DFT results

Crystal & Space group & Method & Remark & λ$_{ep}$ & a-axis transport EPC constant & λ$_{tr}$ along the c axis & Allen-Dynes logarithmic average phonon frequency [meV] \\
\hline
Mo$_3$B$_2$ & No. 127 & RPBE & not checked against measurements & 0.650 & 0.647 & 0.683 & 25.2 \\